When the (11-20) surface of InAu2Bi (P-6m2) (8.8 Å film) is calculated with r²SCAN, the workfunction is 4.29 eV. We ran MEAM (force field) on NiCo2Fe2 (C2/m, #12) and found that its polycrystalline shear modulus in the Voigt-Reuss-Hill approximation is 88.07 GPa, its aggregate Young's modulus Y (VRH) is 234.0 GPa, its νH is 0.328, its longitudinal wave speed cL in a polycrystal is 6.420 km/s, its polycrystalline transverse sound velocity is 3.246 km/s and its Debye temperature (elastic) is 480.6 K.